Simulation summary

LAK on r2SCAN geometries gives a Ga atom (bonded to 4 O; 3.34 Å from the defect) at an O vacancy (charge +2; the missing O was bonded to 3 In and 1 Ga; nearest metals In at 2.4 Å, Ga at 2.5 Å, In at 2.5 Å, In at 2.6 Å and Ga at 3.3 Å) in amorphous In-Ga-O with In:Ga = 2:1 (remark: such values missed their lab check; a learned potential made the glass; includes a lasting rearrangement of the glass; the sign means little, as η is near 1) a ⁷¹Ga NMR quadrupolar coupling parameter C_Q of 19.1 MHz.

r²SCAN gives a Ga atom (bonded to 4 O at 1.85 to 1.87 Å) in a-In–Ga–Zn–O with cation ratio In:Ga:Zn = 1:4:1 (no defects, quench #5) (remark: such values missed their lab check; a learned potential made the glass) a ⁷¹Ga NMR quadrupolar coupling parameter C_Q of 21.6 MHz and an EFG asymmetry parameter η of 0.64.

HSE06 on r2SCAN geometries predicts that a Ga atom (neighbours O at 1.81, 1.82, 1.89 and 2.05 Å; nearest metal Zn at 2.81 Å; 2.94 Å from the defect) at an O vacancy (charge +2; the missing O was bonded to 2 Ga and 1 Zn; nearest metals Zn at 2.4 Å, Ga at 2.5 Å, Ga at 2.8 Å, Ga at 2.9 Å and Zn at 3.3 Å) in amorphous Ga-Zn-O with Ga:Zn = 2:1 (remark: such values missed their lab check; a learned potential made the glass) has a ⁷¹Ga NMR quadrupolar coupling parameter C_Q of 35.3 MHz and an EFG asymmetry parameter η of 0.65.

r²SCAN gives a Ga atom (bonded to 4 O at 1.84 to 1.92 Å) in amorphous Ga-Zn-O with Ga:Zn = 1:1 (no defects, quench #4) (remark: such values missed their lab check; a learned potential made the glass) a ⁷¹Ga NMR quadrupolar coupling parameter C_Q of 15.0 MHz and an EFG asymmetry parameter η of 0.74.

HSE06 on r2SCAN geometries gives a Ga atom (bonded to 4 O; to 5 O without the defect; 2.20 Å from the defect) at an O vacancy (charge +2; the missing O was bonded to 2 In and 2 Ga; nearest metals Ga at 2.2 Å, In at 2.4 Å, In at 2.5 Å, Ga at 3.0 Å and Ga at 3.3 Å) in a-In–Ga–Zn–O with cation ratio In:Ga:Zn = 2:3:1 (remark: such values missed their lab check; a learned potential made the glass) a ⁷¹Ga NMR quadrupolar coupling parameter C_Q of -14.8 MHz.

r²SCAN gives a Ga atom (bonded to 4 O at 1.83 to 1.91 Å) (the lower in coupling of 2 such) in amorphous In-Ga-O with In:Ga = 1:5 (no defects, quench #5) (remark: such values missed their lab check; a learned potential made the glass) a ⁷¹Ga NMR quadrupolar coupling parameter C_Q of -16.3 MHz and an EFG asymmetry parameter η of 0.46.

r²SCAN predicts that a Ga atom (bonded to 4 O at 1.85 to 1.89 Å) in amorphous In-Ga oxide (In:Ga = 1:2) (defect-free, quenched sample 5) (remark: such values missed their lab check; a learned potential made the glass) has a ⁷¹Ga NMR quadrupolar coupling parameter C_Q of 12.3 MHz and an EFG asymmetry parameter η of 0.88.

r²SCAN predicts that a Ga atom (bonded to 4 O; 3.28 Å from the defect) at an O vacancy (charge 0; the missing O was bonded to 2 Ga and 1 Zn; nearest metals Ga at 1.6 Å, Ga at 1.7 Å, Zn at 2.6 Å, Ga at 3.0 Å and Ga at 3.3 Å) in amorphous Ga-Zn-O with Ga:Zn = 5:1 (remark: such values missed their lab check; a learned potential made the glass) has a ⁷¹Ga NMR quadrupolar coupling parameter C_Q of 18.3 MHz and an EFG asymmetry parameter η of 0.31.

r²SCAN predicts that a Ga atom (bonded to 4 O at 1.82 to 1.91 Å) (the 2nd highest in coupling of 3 such) in amorphous In-Ga oxide (In:Ga = 1:1) (defect-free, quenched sample 6) (remark: such values missed their lab check; a learned potential made the glass) has a ⁷¹Ga NMR quadrupolar coupling parameter C_Q of 12.4 MHz and an EFG asymmetry parameter η of 0.77.

r²SCAN gives a Ga atom (bonded to 5 O; 3.82 Å from the defect) at an O vacancy with one H 3.4 Å away (charge -1; as H on metal; the missing O was bonded to 1 Ga and 2 Zn; the metals nearest to the vacant site are Zn at 1.6 Å, Zn at 1.7 Å, Zn at 2.1 Å, Zn at 2.2 Å and Zn at 3.3 Å) in amorphous In-Ga-Zn oxide (In:Ga:Zn = 1:1:4) (remark: such values missed their lab check; a learned potential made the glass; it may ionize in a larger cell; metals trap two of the electrons, and in HSE06 such forms are almost never as stable as charge +1; includes a lasting rearrangement of the glass) a ⁷¹Ga NMR quadrupolar coupling parameter C_Q of 11.3 MHz and an EFG asymmetry parameter η of 0.52.

r²SCAN gives a Ga atom (neighbours O at 1.90, 1.90, 1.95, 1.95 and 1.96 Å; nearest metal Ga at 2.97 Å; 3.22 Å from the defect) at interstitial H (charge +1; as a hydroxyl; nearest metals Ga at 2.5 Å, Ga at 2.5 Å, Ga at 2.7 Å, Ga at 2.9 Å and Ga at 3.1 Å) in amorphous Ga2O3 (remark: such values missed their lab check; a learned potential made the glass) a ⁷¹Ga NMR quadrupolar coupling parameter C_Q of -6.5 MHz and an EFG asymmetry parameter η of 0.48.

r²SCAN gives a Ga atom (neighbours O at 1.83, 1.85 and 1.92 Å; H at 1.58 Å; nearest metal Ga at 2.94 Å; 1.58 Å from the defect) at an O vacancy holding one H (charge -1; as H on metal; the missing O was bonded to 1 Ga and 3 Zn; nearest metals Ga at 1.8 Å, Zn at 2.0 Å, Zn at 2.0 Å, Zn at 2.6 Å and In at 3.3 Å) in a-In–Ga–Zn–O with cation ratio In:Ga:Zn = 1:3:6 (remark: such values missed their lab check; a learned potential made the glass; it may ionize in a larger cell; metals trap two of the electrons, and in HSE06 such forms are almost never as stable as charge +1) a ⁷¹Ga NMR quadrupolar coupling parameter C_Q of 10.7 MHz and an EFG asymmetry parameter η of 0.72.

LAK on r2SCAN geometries predicts that a Ga atom (bonded to 5 O; to 4 O without the defect; 3.85 Å from the defect) at interstitial H (charge -1; as H on metal; nearest metals Zn at 1.7 Å, Zn at 1.9 Å, Zn at 2.5 Å, Zn at 2.8 Å and Zn at 3.1 Å) in a-In–Ga–Zn–O with cation ratio In:Ga:Zn = 2:1:3 (remark: such values missed their lab check; a learned potential made the glass; usually not the lowest form at this charge; includes a lasting rearrangement of the glass) has a ⁷¹Ga NMR quadrupolar coupling parameter C_Q of -7.8 MHz.

r²SCAN gives a Ga atom (bonded to 4 O; 3.70 Å from the defect) at an O vacancy (charge +2; the missing O was bonded to 2 In and 1 Ga; nearest metals In at 2.3 Å, In at 2.3 Å, Ga at 3.2 Å, Ga at 3.3 Å and Ga at 3.3 Å) in amorphous In-Ga-Zn oxide (In:Ga:Zn = 1:1:2) (remark: such values missed their lab check; a learned potential made the glass; includes a lasting rearrangement of the glass) a ⁷¹Ga NMR quadrupolar coupling parameter C_Q of 8.3 MHz and an EFG asymmetry parameter η of 0.21.

r²SCAN gives a Ga atom (bonded to 4 O; 2.66 Å from the defect) at interstitial H (charge -1; as a hydroxyl; nearest metals Ga at 2.3 Å, Zn at 2.4 Å, Ga at 2.6 Å, Ga at 2.7 Å and Zn at 2.8 Å) in amorphous Ga-Zn oxide (Ga:Zn = 1:2) (remark: such values missed their lab check; a learned potential made the glass; it may ionize in a larger cell; metals trap two of the electrons, and in HSE06 such forms are almost never as stable as charge +1) a ⁷¹Ga NMR quadrupolar coupling parameter C_Q of -20.1 MHz and an EFG asymmetry parameter η of 0.59.

r²SCAN gives a Ga atom (bonded to 4 O; 2.78 Å from the defect) at interstitial H (charge -1; as H on metal; nearest metals Zn at 1.7 Å, In at 1.8 Å, Ga at 2.8 Å, In at 3.3 Å and In at 3.4 Å) in a-In–Ga–Zn–O with cation ratio In:Ga:Zn = 4:1:1 (remark: such values missed their lab check; a learned potential made the glass; usually not the lowest form at this charge) a ⁷¹Ga NMR quadrupolar coupling parameter C_Q of 10.8 MHz and an EFG asymmetry parameter η of 0.47.